Relaxed structures from a DFT study of Re on Zn's site in MgZnSe2 (P-4m2)

They can include metastable forms and reference structures, such as a clean host or a free molecule. Learned potentials proposed many of the starting structures, and made any amorphous part.

A periodic cell (Mg12ReSe24Zn11, charge -3, net moment 2 μB), relaxed in HSE06:
48
Lattice="-4.0806 -8.1612 -5.8158 4.0806 -8.1612 5.8158 -8.1612 4.0806 5.8158" pbc="T T T"
Mg -4.003 -8.158 -5.672
Zn -6.079 -6.101 -2.928
Re -2.098 -6.114 -1.998
Se -2.112 -8.603 -1.711
Se -2.078 -3.63 -1.717
Se -6.084 -8.199 -1.6
Se -6.124 -4.037 -1.538
Se -1.971 -12.204 -1.421
Mg -3.891 -7.575 -0.281
Mg -0.326 -7.581 -0.263
Mg -3.887 -4.583 -0.266
Mg -0.234 -4.623 -0.33
Mg -4.046 -12.101 0.073
Mg -8.1 -3.988 0.086
Mg 0.004 -12.206 0.214
Se -0.108 -9.9 1.337
Se -0.038 -2.304 1.261
Se -4.042 -2.237 1.397
Se -4.069 -9.965 1.46
Se -8.069 -6.171 1.459
Se 0.114 -14.279 1.686
Se -8.276 -2.063 1.731
Se -4.151 -6.093 1.819
Se 0.078 -6.084 1.798
Zn -10.255 -6.39 2.601
Zn -6.069 -2.078 2.797
Zn -1.991 -2.072 2.765
Zn -6.028 -10.149 2.918
Zn -2.041 -10.135 2.873
Zn -2.026 -6.104 3.049
Zn -6.191 -6.095 3.124
Zn 2.114 -6.088 3.094
Se -6.075 -12.208 4.339
Se -6.105 -0.037 4.268
Se -6.149 -8.182 4.447
Se -2.046 -8.175 4.422
Se 2.122 -8.134 4.397
Se -6.19 -3.994 4.398
Se -2.003 -3.994 4.36
Mg -4.024 -0.036 5.737
Mg -4.086 -3.993 5.802
Mg 0.04 -8.234 5.885
Mg -4.09 -8.245 5.977
Se -0.014 -6.088 7.319
Se -4.04 -6.039 7.293
Se -4.053 -1.996 7.398
Zn -6.226 -5.801 8.461
Zn -2.029 -6.111 8.775

A periodic cell (Mg12ReSe24Zn11, charge +5), relaxed in HSE06 with forces of up to 0.15 eV/Å left:
48
Lattice="-4.0806 -8.1612 -5.8158 4.0806 -8.1612 5.8158 -8.1612 4.0806 5.8158" pbc="T T T"
Re -2.051 -6.12 -2.917
Zn -6.489 -6.104 -2.663
Se -2.028 -8.04 -1.679
Se -6.106 -8.185 -1.566
Se -2.079 -4.238 -1.634
Se -2.063 -12.256 -1.504
Se -6.075 -4.019 -1.545
Mg -8.172 -4.198 -0.148
Mg -8.152 -8.148 -0.022
Mg -4.263 -8.135 0.114
Mg -4.287 -4.126 0.196
Se -4.054 -10.196 1.473
Se -0.046 -10.228 1.542
Se -8.121 -6.074 1.505
Se -4.052 -2.021 1.503
Se -0.043 -2.019 1.518
Se 0.148 -14.294 1.625
Se -4.026 -6.151 1.575
Se -0.023 -6.127 1.581
Se -8.315 -1.987 1.658
Zn -10.191 -6.478 2.634
Zn -6.13 -10.181 2.761
Zn -2.111 -10.123 2.902
Zn -6.089 -6.148 2.893
Zn -2.065 -2.108 2.937
Zn -2.022 -6.122 2.997
Zn -5.738 -2.021 3.202
Se -6.08 -12.169 4.205
Se -6.11 -8.205 4.221
Se -2.014 -8.176 4.328
Se 2.029 -8.091 4.336
Se -6.161 -4.116 4.274
Se -2.077 -4.087 4.313
Se -6.142 0.078 4.272
Mg -8.122 -7.958 5.629
Mg -4.101 -7.925 5.638
Mg -0.01 -8.141 5.838
Mg -4.094 -4.07 5.818
Mg -0.045 -4.043 5.788
Mg -8.016 -4.052 5.948
Mg -7.997 -0.043 5.943
Se 0.003 -6.083 7.285
Se -4.109 -2.017 7.285
Se -4.072 -6.128 7.371
Zn -6.135 -5.714 8.484
Zn -1.994 -6.059 8.681
Zn -6.083 -2.016 8.699
Mg -4.009 -4.284 11.429

A periodic cell (Mg12ReSe24Zn11, charge -2, net moment 3 μB), relaxed in HSE06:
48
Lattice="-4.0806 -8.1612 -5.8158 4.0806 -8.1612 5.8158 -8.1612 4.0806 5.8158" pbc="T T T"
Zn -6.078 -6.101 -2.943
Re -2.162 -6.114 -1.976
Se -2.141 -8.583 -1.614
Se -6.091 -8.178 -1.591
Se -6.118 -4.049 -1.55
Se -2.118 -3.649 -1.625
Se -1.991 -12.22 -1.457
Mg -0.227 -7.702 -0.238
Mg -3.985 -7.737 -0.137
Mg -3.979 -4.44 -0.134
Mg -4.045 -12.115 0.059
Mg -12.175 -4.075 0.086
Mg -8.103 -3.996 0.062
Mg -0.002 -12.214 0.157
Se -0.019 -2.255 1.288
Se -0.075 -9.948 1.35
Se -4.03 -2.191 1.425
Se -4.07 -9.997 1.478
Se -8.087 -6.15 1.473
Se 0.106 -14.283 1.627
Se 0.035 -6.082 1.724
Se -8.232 -2.06 1.679
Se -4.151 -6.091 1.807
Zn -10.247 -6.361 2.64
Zn -6.066 -2.063 2.792
Zn -1.973 -2.061 2.792
Zn -6.05 -10.154 2.919
Zn -2.019 -10.138 2.872
Zn 2.093 -6.09 3.027
Zn -6.205 -6.107 3.111
Zn -2.027 -6.099 3.05
Se -6.071 -12.212 4.32
Se -6.093 -0.028 4.254
Se -6.14 -8.182 4.426
Se -2.031 -8.171 4.394
Se 2.106 -8.127 4.353
Se -6.158 -3.998 4.366
Se -2.001 -3.998 4.352
Mg -8.32 -0.423 5.517
Mg -4.075 -4.01 5.81
Mg -4.034 -0.02 5.753
Mg -4.073 -8.239 5.942
Mg 0.046 -8.216 5.862
Se -4.036 -6.062 7.297
Se 0.005 -6.089 7.31
Se -4.057 -1.998 7.378
Zn -6.194 -5.839 8.482
Zn -2.013 -6.102 8.754

A periodic cell (Mg12ReSe24Zn11, charge +4, net moment 1 μB), relaxed in HSE06 with forces of up to 0.11 eV/Å left:
48
Lattice="-4.0806 -8.1612 -5.8158 4.0806 -8.1612 5.8158 -8.1612 4.0806 5.8158" pbc="T T T"
Re -2.05 -6.116 -2.909
Zn -6.357 -6.116 -2.699
Se -2.029 -8.084 -1.69
Se -2.063 -4.158 -1.666
Se -2.055 -12.253 -1.515
Se -6.101 -8.194 -1.53
Se -6.071 -4.028 -1.514
Mg -8.172 -4.174 -0.115
Mg -8.151 -8.165 -0.002
Mg -4.208 -8.137 0.107
Mg -4.196 -4.123 0.151
Se -4.042 -10.202 1.487
Se -0.034 -10.233 1.522
Se -8.128 -6.088 1.506
Se -4.074 -2.031 1.52
Se -0.055 -2.021 1.507
Se -4.038 -6.141 1.578
Se -0.022 -6.128 1.578
Se 0.089 -14.279 1.653
Se -8.252 -2.023 1.684
Zn -10.204 -6.383 2.686
Zn -6.119 -10.191 2.792
Zn -2.079 -10.149 2.91
Zn -6.097 -6.146 2.902
Zn -2.071 -2.095 2.942
Zn -2.029 -6.127 2.994
Zn -5.864 -2.034 3.141
Se -6.082 -12.196 4.218
Se -6.111 -8.2 4.232
Se -2.014 -8.184 4.333
Se 2.034 -8.139 4.316
Se -6.155 -4.121 4.297
Se -2.059 -4.088 4.317
Se -6.132 0.059 4.294
Mg -8.123 -8.029 5.668
Mg -4.101 -8.006 5.681
Mg 0.004 -8.15 5.841
Mg -4.084 -4.078 5.82
Mg -0.025 -4.06 5.801
Mg -8.057 -4.054 5.926
Mg -8.043 -0.042 5.918
Se -4.043 -6.138 7.347
Se 0.042 -6.098 7.311
Se -4.1 -2.036 7.308
Zn -6.113 -5.86 8.527
Zn -1.981 -6.087 8.69
Zn -6.093 -2.036 8.706
Mg -4.017 -4.223 11.471

A periodic cell (Mg12ReSe24Zn11, charge +1, net moment 2 μB), relaxed in HSE06:
48
Lattice="-4.0806 -8.1612 -5.8158 4.0806 -8.1612 5.8158 -8.1612 4.0806 5.8158" pbc="T T T"
Zn -6.105 -6.131 -2.904
Re -2.069 -6.089 -2.902
Se -2.042 -12.21 -1.527
Se -6.113 -8.155 -1.516
Se -2.028 -8.074 -1.489
Se -6.084 -4.086 -1.528
Se -2.01 -4.123 -1.446
Mg -8.173 -4.123 -0.083
Mg -4.123 -8.133 0.055
Mg 0.041 -8.141 0.083
Mg -4.116 -4.093 0.073
Mg 0.067 -4.085 0.098
Se 0.053 -14.309 1.446
Se -4.056 -10.202 1.505
Se 0.008 -10.232 1.525
Se -8.177 -6.098 1.506
Se -8.248 -2.057 1.493
Se -4.118 -2.034 1.541
Se -0.021 -2.006 1.547
Se -4.081 -6.117 1.568
Se 0.001 -6.119 1.585
Zn -6.12 -10.198 2.85
Zn -2.036 -10.201 2.907
Zn -10.204 -6.092 2.892
Zn -6.147 -6.103 2.903
Zn -6.152 -2.035 2.937
Zn -2.071 -2.045 2.931
Zn -2.045 -6.121 2.959
Se -6.109 -12.246 4.222
Se -6.124 -8.165 4.242
Se -2.032 -8.183 4.311
Se 2.039 -8.186 4.287
Se -6.156 -4.077 4.301
Se -2.055 -4.075 4.317
Se -6.144 0.012 4.291
Mg -8.14 -8.123 5.747
Mg 0.01 -8.171 5.821
Mg -4.107 -8.132 5.755
Mg -4.104 -4.084 5.817
Mg 0 -4.079 5.809
Mg -4.092 0.009 5.805
Se -4.077 -6.143 7.324
Se 0.042 -6.124 7.32
Se -4.094 -2.034 7.318
Zn -6.106 -6.136 8.708
Zn -2.016 -6.137 8.681
Zn -6.096 -2.036 8.743
Mg -4.046 -4.149 11.545

A periodic cell (Mg12ReSe24Zn11, charge +1), relaxed in HSE06 with forces of up to 0.13 eV/Å left:
48
Lattice="-4.0806 -8.1612 -5.8158 4.0806 -8.1612 5.8158 -8.1612 4.0806 5.8158" pbc="T T T"
Zn -6.154 -6.124 -2.869
Re -2.04 -6.117 -2.902
Se -2.053 -8.136 -1.556
Se -2.041 -4.104 -1.559
Se -2.031 -12.234 -1.51
Se -6.133 -8.165 -1.517
Se -6.118 -4.07 -1.518
Mg -4.128 -8.143 0.028
Mg 0.024 -8.142 0.036
Mg -8.174 -4.11 -0.037
Mg -4.111 -4.096 0.03
Se -4.06 -10.197 1.505
Se -0.002 -10.197 1.521
Se -8.168 -6.113 1.511
Se -4.075 -6.119 1.543
Se -4.094 -2.047 1.52
Se -0.032 -2.041 1.525
Se 0.037 -14.28 1.556
Se -0.007 -6.119 1.554
Se -8.19 -2.036 1.553
Zn -6.118 -10.2 2.862
Zn -2.041 -10.196 2.908
Zn -10.211 -6.159 2.862
Zn -6.134 -6.116 2.902
Zn -2.045 -6.123 2.948
Zn -2.067 -2.05 2.928
Zn -6.09 -2.038 2.959
Se -6.112 -12.237 4.257
Se -6.123 -8.17 4.266
Se -2.037 -8.179 4.312
Se 2.055 -8.165 4.309
Se -6.139 -4.088 4.298
Se -2.05 -4.079 4.309
Se -6.128 0.016 4.291
Mg 0.007 -8.17 5.819
Mg -8.138 -8.125 5.791
Mg -4.099 -8.127 5.782
Mg -4.093 -4.076 5.815
Mg -0.003 -4.074 5.809
Mg -4.092 0.001 5.814
Mg -8.126 4.041 5.787
Mg -8.126 -0.014 5.851
Se -4.067 -6.121 7.326
Se 0.028 -6.12 7.32
Se -4.092 -2.037 7.327
Zn -6.106 -6.078 8.681
Zn -2.018 -6.124 8.695
Zn -6.106 -2.037 8.733

A periodic cell (Mg12ReSe24Zn11, net moment 3 μB), relaxed in HSE06 with forces of up to 0.15 eV/Å left:
48
Lattice="-4.0806 -8.1612 -5.8158 4.0806 -8.1612 5.8158 -8.1612 4.0806 5.8158" pbc="T T T"
Zn -2.04 -10.14 -2.879
Zn -6.171 -6.138 -2.911
Se -2.041 -12.216 -1.531
Se -6.133 -8.165 -1.512
Se -2.065 -8.078 -1.488
Se -2.003 -4.152 -1.492
Se -6.117 -4.092 -1.531
Mg -8.162 -8.144 0.023
Mg -4.109 -8.142 0.02
Mg 0.002 -8.142 0.015
Mg -8.157 -4.063 -0.01
Mg -4.079 -4.11 -0.003
Se -0.082 -14.314 1.48
Se -4.084 -10.202 1.516
Se 0.001 -10.216 1.505
Se -8.165 -6.091 1.534
Se -4.084 -6.118 1.544
Se 0.008 -6.117 1.539
Se -4.044 -2.056 1.51
Se -8.087 -2.009 1.498
Se 0.018 -2.025 1.523
Re -10.216 -2.032 2.82
Zn 2.027 -10.257 2.922
Zn -6.12 -10.203 2.902
Zn -2.039 -10.209 2.896
Zn -6.126 -6.105 2.922
Zn -2.034 -6.117 2.916
Zn 2.046 -6.119 2.925
Zn -6.069 -2.029 2.913
Zn -2.018 -2.042 2.908
Se -6.119 -12.239 4.291
Se -6.123 -8.162 4.289
Se -2.031 -8.168 4.281
Se 2.025 -8.189 4.275
Se -6.123 -4.067 4.307
Se -2.042 -4.077 4.302
Se -6.111 0.005 4.306
Mg -8.161 -8.172 5.797
Mg -0.001 -8.169 5.819
Mg -4.076 -8.146 5.787
Mg -4.081 -4.083 5.827
Mg 0.004 -4.082 5.814
Mg -8.127 -0.005 5.845
Se -4.102 -6.131 7.337
Se -0.043 -6.123 7.333
Se -4.084 -2.037 7.341
Zn -2.07 -6.124 8.726
Mg -4.09 -4.104 11.593

A periodic cell (Mg12ReSe24Zn11, net moment 5 μB), relaxed in HSE06 with forces of up to 0.12 eV/Å left:
48
Lattice="-4.0806 -8.1612 -5.8158 4.0806 -8.1612 5.8158 -8.1612 4.0806 5.8158" pbc="T T T"
Zn -6.192 -6.133 -2.902
Se -2.047 -12.249 -1.527
Se -6.125 -8.161 -1.512
Se -2.042 -8.229 -1.469
Se -6.117 -4.093 -1.532
Se -2.033 -4.005 -1.475
Mg -4.095 -8.16 0.018
Mg 0.008 -8.162 0.019
Mg -8.159 -8.15 0.015
Mg -8.155 -4.088 -0.013
Mg -4.089 -4.081 0.005
Se -0.134 -14.291 1.456
Se -4.088 -10.208 1.527
Se 0.002 -10.212 1.52
Se -8.158 -6.109 1.53
Se -4.08 -6.115 1.527
Se 0 -6.117 1.52
Se -8.026 -2.034 1.466
Se -4.046 -2.04 1.526
Se 0.019 -2.034 1.532
Re -10.207 -2.038 2.82
Zn -6.123 -10.203 2.909
Zn -2.04 -10.209 2.902
Zn 2.029 -10.181 2.903
Zn -10.195 -6.135 2.913
Zn -6.119 -6.11 2.917
Zn -2.035 -6.115 2.91
Zn 2.039 -6.119 2.91
Zn -6.052 -2.032 2.934
Zn -2.017 -2.04 2.915
Se -6.122 -12.241 4.299
Se -6.123 -8.16 4.295
Se -2.035 -8.163 4.279
Se 2.033 -8.153 4.285
Se -6.12 -4.075 4.309
Se -2.041 -4.079 4.299
Se -6.117 0.01 4.308
Mg -8.168 -8.151 5.8
Mg -0.002 -8.17 5.811
Mg -4.074 -8.143 5.796
Mg -4.078 -4.075 5.824
Mg 0.001 -4.082 5.816
Mg -8.146 0.006 5.835
Mg -8.17 4.055 5.796
Se -4.099 -6.119 7.334
Se -0.048 -6.128 7.329
Se -4.084 -2.034 7.341
Zn -2.069 -6.12 8.726

A periodic cell (Mg12ReSe24Zn11, charge +2, net moment 3 μB), relaxed in HSE06:
48
Lattice="-4.0806 -8.1612 -5.8158 4.0806 -8.1612 5.8158 -8.1612 4.0806 5.8158" pbc="T T T"
Zn -6.333 -6.112 -2.782
Se -2.054 -8.096 -1.645
Se -2.043 -4.142 -1.64
Se -2.04 -12.241 -1.515
Se -6.136 -8.189 -1.536
Se -6.145 -4.037 -1.51
Mg -4.094 -12.222 -0.006
Mg -8.14 -8.17 0.03
Mg -4.143 -8.137 0.004
Mg -8.169 -4.091 0.013
Mg -4.132 -4.131 0.009
Se -4.075 -10.179 1.491
Se -0.046 -10.182 1.486
Se -8.11 -6.111 1.53
Se -4.057 -6.135 1.526
Se -0.007 -6.13 1.522
Se -4.016 -2.063 1.469
Se -0.009 -2.062 1.476
Se -0.104 -14.28 1.638
Se -8.062 -2.019 1.671
Zn -10.19 -6.26 2.767
Re -10.209 -2.036 2.797
Zn -6.108 -10.19 2.885
Zn -2.075 -10.165 2.901
Zn -6.077 -6.144 2.932
Zn -2.031 -6.126 2.93
Zn -2.021 -2.076 2.906
Zn -5.885 -2.043 3.023
Se -6.106 -12.202 4.315
Se -6.104 -8.182 4.316
Se -2.043 -8.166 4.312
Se 2.031 -8.156 4.308
Se -6.083 -4.101 4.304
Se -2.033 -4.087 4.29
Se -6.081 0.021 4.3
Mg -0.013 -8.152 5.825
Mg -8.149 -8.125 5.784
Mg -4.072 -8.111 5.807
Mg -4.045 -4.072 5.83
Mg -8.11 -4.044 5.799
Mg -8.1 -0.05 5.805
Se -0.045 -6.102 7.322
Se -4.065 -6.114 7.354
Se -4.076 -2.042 7.35
Zn -6.142 -5.973 8.587
Zn -6.114 -2.04 8.708
Zn -2.038 -6.086 8.753
Mg -4.072 -4.112 11.598

A periodic cell (Mg12ReSe24Zn11, charge +2, net moment 1 μB), relaxed in HSE06 with forces of up to 0.10 eV/Å left:
48
Lattice="-4.0806 -8.1612 -5.8158 4.0806 -8.1612 5.8158 -8.1612 4.0806 5.8158" pbc="T T T"
Zn -6.234 -6.112 -2.795
Se -2.05 -8.108 -1.626
Se -2.049 -4.129 -1.617
Se -2.036 -12.238 -1.52
Se -6.111 -8.185 -1.536
Se -6.118 -4.041 -1.505
Mg -8.141 -8.175 0.001
Mg -4.138 -8.148 0.033
Mg -8.178 -4.119 -0.026
Mg -4.132 -4.108 0.048
Se -4.065 -10.194 1.502
Se -0.031 -10.195 1.502
Se -8.129 -6.119 1.509
Se -4.052 -6.13 1.531
Se -0.01 -6.126 1.534
Se -4.081 -2.046 1.502
Se -0.029 -2.044 1.492
Se 0.022 -14.276 1.598
Se -8.186 -2.03 1.624
Zn -10.197 -6.23 2.785
Zn -6.113 -10.193 2.871
Zn -2.066 -10.167 2.909
Zn -6.093 -6.13 2.907
Zn -2.032 -6.126 2.943
Zn -2.053 -2.071 2.908
Re -10.21 -2.037 2.881
Zn -5.991 -2.042 3.022
Se -6.101 -12.223 4.272
Se -6.104 -8.168 4.275
Se -2.042 -8.169 4.323
Se 2.038 -8.156 4.308
Se -6.114 -4.103 4.302
Se -2.037 -4.083 4.294
Se -6.11 0.024 4.299
Mg -0.005 -8.152 5.829
Mg -8.13 -8.104 5.757
Mg -4.095 -8.096 5.788
Mg -8.115 -4.054 5.835
Mg -4.059 -4.069 5.82
Mg -0.007 -4.068 5.808
Mg -8.108 -0.032 5.837
Se -4.053 -6.113 7.346
Se 0.026 -6.106 7.324
Se -4.081 -2.038 7.338
Zn -6.126 -6.004 8.613
Zn -2.005 -6.104 8.722
Zn -6.109 -2.039 8.715
Mg -4.047 -4.129 11.571

A periodic cell (Mg12ReSe24Zn11, charge +4, net moment 1 μB), relaxed in DD-RSH-CAM with forces of up to 0.10 eV/Å left:
48
Lattice="-4.0806 -8.1612 -5.8158 4.0806 -8.1612 5.8158 -8.1612 4.0806 5.8158" pbc="T T T"
Re -2.05 -6.115 -2.91
Zn -6.345 -6.115 -2.705
Se -2.027 -8.07 -1.685
Se -2.066 -4.172 -1.66
Se -2.053 -12.25 -1.498
Se -6.103 -8.194 -1.516
Se -6.072 -4.025 -1.497
Mg -8.171 -4.174 -0.112
Mg -8.151 -8.166 -0.002
Mg -4.208 -8.137 0.102
Mg -4.194 -4.123 0.149
Se -4.039 -10.2 1.468
Se -0.037 -10.23 1.506
Se -8.128 -6.088 1.493
Se -4.078 -2.033 1.502
Se -0.06 -2.024 1.489
Se 0.102 -14.276 1.646
Se -4.036 -6.142 1.56
Se -0.025 -6.128 1.56
Se -8.265 -2.026 1.68
Zn -10.207 -6.374 2.692
Zn -6.118 -10.19 2.789
Zn -2.079 -10.15 2.91
Zn -6.096 -6.147 2.902
Zn -2.074 -2.094 2.941
Zn -2.03 -6.129 2.996
Zn -5.874 -2.032 3.134
Se -6.08 -12.193 4.234
Se -6.109 -8.202 4.249
Se 2.036 -8.143 4.335
Se -6.155 -4.122 4.311
Se -2.06 -4.088 4.332
Se -6.13 0.062 4.308
Se -2.016 -8.187 4.353
Mg -8.123 -8.03 5.67
Mg -4.101 -8.006 5.685
Mg 0.005 -8.149 5.843
Mg -4.084 -4.078 5.82
Mg -0.024 -4.061 5.801
Mg -8.058 -4.054 5.922
Mg -8.043 -0.042 5.913
Se -4.043 -6.137 7.335
Se 0.05 -6.097 7.296
Se -4.103 -2.036 7.293
Zn -6.114 -5.87 8.535
Zn -1.978 -6.086 8.688
Zn -6.096 -2.037 8.71
Mg -4.016 -4.222 11.474

A periodic cell (Mg12ReSe24Zn11, charge +3, net moment 2 μB), relaxed in DD-RSH-CAM:
48
Lattice="-4.0806 -8.1612 -5.8158 4.0806 -8.1612 5.8158 -8.1612 4.0806 5.8158" pbc="T T T"
Re -2.052 -6.12 -2.906
Zn -6.289 -6.109 -2.747
Se -2.057 -8.081 -1.612
Se -2.053 -4.163 -1.6
Se -2.041 -12.242 -1.489
Se -6.126 -8.188 -1.522
Se -6.118 -4.032 -1.488
Mg -8.189 -4.158 -0.058
Mg -4.192 -8.14 0.064
Mg -4.177 -4.123 0.089
Se -4.055 -10.193 1.476
Se -0.038 -10.195 1.503
Se -8.137 -6.116 1.5
Se -4.052 -6.137 1.54
Se -0.052 -2.054 1.487
Se -4.094 -2.048 1.492
Se 0.089 -14.28 1.585
Se -0.018 -6.129 1.551
Se -8.262 -2.027 1.606
Zn -10.209 -6.313 2.739
Zn -6.119 -10.194 2.831
Zn -2.078 -10.157 2.914
Zn -6.102 -6.144 2.906
Zn -2.077 -2.085 2.926
Zn -2.039 -6.131 2.974
Zn -5.944 -2.043 3.079
Se -6.098 -12.21 4.264
Se -6.114 -8.19 4.275
Se 2.042 -8.156 4.341
Se -6.131 -4.115 4.314
Se -2.052 -4.087 4.321
Se -6.118 0.039 4.303
Se -2.039 -8.18 4.352
Mg -8.125 -8.056 5.731
Mg -4.108 -8.049 5.748
Mg -8.109 3.975 5.726
Mg -0.005 -8.155 5.835
Mg -4.075 -4.073 5.821
Mg -0.02 -4.063 5.805
Mg -4.076 -0.012 5.821
Mg -8.084 -4.045 5.877
Mg -8.069 -0.05 5.874
Se -4.051 -6.116 7.334
Se 0.042 -6.103 7.303
Se -4.098 -2.04 7.312
Zn -6.118 -5.928 8.572
Zn -1.992 -6.094 8.7
Zn -6.103 -2.041 8.721

A periodic cell (Mg12ReSe24Zn11, charge +2, net moment 1 μB), relaxed in DD-RSH-CAM:
48
Lattice="-4.0806 -8.1612 -5.8158 4.0806 -8.1612 5.8158 -8.1612 4.0806 5.8158" pbc="T T T"
Re -2.045 -6.115 -2.913
Zn -6.202 -6.11 -2.803
Se -2.051 -8.108 -1.611
Se -2.048 -4.125 -1.6
Se -2.035 -12.234 -1.506
Se -6.117 -8.178 -1.513
Se -6.112 -4.041 -1.487
Mg -4.083 -12.23 -0.009
Mg -4.141 -8.14 0.038
Mg -8.179 -4.124 -0.039
Mg -4.13 -4.108 0.058
Se -4.053 -10.191 1.481
Se -0.026 -10.195 1.487
Se -8.138 -6.115 1.494
Se -4.054 -6.129 1.528
Se -0.011 -6.124 1.531
Se -4.091 -2.046 1.498
Se -0.039 -2.043 1.481
Se 0.054 -14.275 1.578
Se -8.216 -2.03 1.595
Zn -10.204 -6.219 2.791
Zn -6.111 -10.194 2.85
Zn -2.055 -10.171 2.91
Zn -6.105 -6.131 2.905
Zn -2.061 -2.066 2.918
Zn -2.034 -6.127 2.956
Zn -6.028 -2.042 3.012
Se -6.1 -12.218 4.275
Se -6.108 -8.178 4.282
Se -2.034 -8.175 4.341
Se 2.043 -8.163 4.321
Se -6.123 -4.103 4.315
Se -2.039 -4.081 4.316
Se -6.115 0.026 4.309
Mg 0.005 -8.155 5.832
Mg -8.131 -8.098 5.752
Mg -4.096 -8.094 5.773
Mg -8.114 -4.05 5.847
Mg -4.069 -4.075 5.817
Mg -8.104 -0.033 5.848
Mg -4.072 -0.009 5.819
Se -4.049 -6.118 7.324
Se 0.044 -6.106 7.314
Se -4.086 -2.04 7.315
Zn -6.115 -6.016 8.618
Zn -1.998 -6.106 8.708
Zn -6.105 -2.039 8.718
Mg -4.043 -4.136 11.565

A periodic cell (Mg12ReSe24Zn11, charge +1), relaxed in DD-RSH-CAM:
48
Lattice="-4.0806 -8.1612 -5.8158 4.0806 -8.1612 5.8158 -8.1612 4.0806 5.8158" pbc="T T T"
Zn -6.158 -6.117 -2.862
Re -2.044 -6.119 -2.906
Se -2.051 -8.122 -1.553
Se -2.037 -12.236 -1.499
Se -6.129 -8.171 -1.513
Se -6.127 -4.062 -1.5
Se -2.047 -4.116 -1.549
Mg -4.121 -8.152 0.015
Mg -8.174 -4.109 -0.012
Mg -4.114 -4.098 0.022
Se 0.039 -14.277 1.539
Se -4.072 -10.196 1.492
Se -0.016 -10.191 1.499
Se -8.153 -6.123 1.506
Se -4.073 -6.127 1.513
Se -0.005 -6.123 1.52
Se -8.204 -2.036 1.547
Se -4.095 -2.047 1.495
Se -0.025 -2.046 1.498
Zn -6.117 -10.198 2.887
Zn -2.054 -10.185 2.909
Zn -10.207 -6.164 2.857
Zn -6.114 -6.127 2.909
Zn -2.042 -6.125 2.926
Zn -2.061 -2.055 2.912
Zn -6.083 -2.042 2.956
Se -6.113 -12.232 4.297
Se -6.114 -8.168 4.302
Se -2.043 -8.168 4.326
Se 2.041 -8.164 4.322
Se -6.119 -4.091 4.312
Se -2.044 -4.083 4.311
Se -6.117 0.011 4.309
Mg -0.004 -8.158 5.822
Mg -8.144 -8.124 5.791
Mg -4.09 -8.123 5.803
Mg -8.135 -4.063 5.826
Mg -4.076 -4.076 5.819
Mg -0.006 -4.074 5.811
Mg -8.132 -0.018 5.83
Mg -4.08 -0.007 5.822
Mg -8.142 4.05 5.791
Se -4.065 -6.115 7.329
Se 0.021 -6.113 7.314
Se -4.083 -2.042 7.324
Zn -6.121 -6.074 8.677
Zn -2.018 -6.114 8.719
Zn -6.114 -2.04 8.725

A periodic cell (Mg12ReSe24Zn11, net moment 1 μB), relaxed in DD-RSH-CAM:
48
Lattice="-4.0806 -8.1612 -5.8158 4.0806 -8.1612 5.8158 -8.1612 4.0806 5.8158" pbc="T T T"
Mg -4.101 -8.147 -5.786
Zn -6.218 -6.126 -2.877
Se -2.074 -8.109 -1.569
Se -2.07 -4.128 -1.573
Se -2.041 -12.242 -1.498
Se -6.152 -8.179 -1.503
Se -6.149 -4.068 -1.514
Mg -0.011 -12.252 0.029
Mg -8.164 -8.163 0.032
Mg -4.1 -8.147 -0.025
Mg -8.152 -4.082 0.024
Mg -4.097 -4.111 -0.031
Se -4.093 -10.187 1.494
Se -0.023 -10.176 1.48
Se -8.144 -6.12 1.528
Se -4.083 -6.127 1.504
Se -0.001 -6.12 1.487
Se -4.017 -2.06 1.472
Se 0.014 -2.062 1.483
Se -8.009 -2.029 1.524
Se -0.08 -14.28 1.586
Re -10.145 -2.039 2.783
Zn -6.115 -10.198 2.927
Zn -2.053 -10.193 2.893
Zn 2.009 -10.192 2.903
Zn -10.2 -6.124 2.908
Zn -6.105 -6.131 2.931
Zn -2.034 -6.118 2.894
Zn 2.031 -6.12 2.907
Zn -2.006 -2.051 2.901
Zn -5.989 -2.04 2.943
Se -6.117 -8.17 4.348
Se -2.038 -8.156 4.296
Se 2.032 -8.158 4.317
Se -6.097 -4.086 4.322
Se -2.038 -4.085 4.306
Se -6.105 0.005 4.324
Se -6.128 -12.225 4.351
Mg -0.012 -8.159 5.818
Mg -4.055 -8.144 5.826
Mg -8.18 -4.061 5.768
Mg -4.065 -4.081 5.832
Mg -0.006 -4.075 5.818
Mg -8.183 -0.017 5.772
Se -4.094 -6.114 7.341
Se -0.059 -6.116 7.32
Se -4.077 -2.045 7.343
Zn -2.069 -6.106 8.755

A periodic cell (Mg12ReSe24Zn11, charge -1, net moment 4 μB), relaxed in DD-RSH-CAM:
48
Lattice="-4.0806 -8.1612 -5.8158 4.0806 -8.1612 5.8158 -8.1612 4.0806 5.8158" pbc="T T T"
Mg -4.065 -8.155 -5.698
Zn -6.064 -6.098 -2.961
Re -1.742 -6.113 -2.297
Se -6.12 -8.163 -1.555
Se -2.163 -8.462 -1.532
Se -6.139 -4.047 -1.54
Se -2.165 -3.763 -1.538
Se -1.999 -12.22 -1.435
Mg -4.072 -12.211 0.025
Mg -4.124 -8.155 0.006
Mg -4.127 -4.058 0
Mg -8.15 -4.049 0.011
Mg 0.018 -12.202 0.118
Se -0.005 -2.225 1.342
Se -0.044 -9.978 1.36
Se -4.1 -10.176 1.546
Se -8.116 -6.127 1.479
Se -4.058 -6.106 1.51
Se -8.132 -2.037 1.541
Se -4.044 -2.022 1.508
Se 0.094 -14.259 1.584
Se 0.053 -6.104 1.692
Zn -10.244 -6.297 2.743
Zn -1.948 -2.053 2.843
Zn -1.986 -10.147 2.871
Zn -6.106 -6.111 2.939
Zn -6.076 -2.022 2.902
Zn -6.121 -10.181 2.962
Zn -2.034 -6.1 2.968
Zn 2.101 -6.096 3.033
Se -6.098 -4.059 4.31
Se -2.035 -4.037 4.338
Se -6.111 0.009 4.309
Se -6.137 -12.221 4.358
Se -2.055 -8.15 4.351
Se -6.126 -8.136 4.358
Se 2.077 -8.132 4.381
Mg -8.281 -3.686 5.598
Mg -8.285 -0.36 5.602
Mg 0.004 -8.133 5.835
Mg -4.08 -4.035 5.831
Mg -4.063 -0.004 5.788
Mg -4.088 -8.159 5.871
Se -4.073 -6.077 7.323
Se -0.014 -6.093 7.345
Se -4.073 -2.006 7.356
Zn -6.203 -5.907 8.579
Zn -2.051 -6.092 8.766
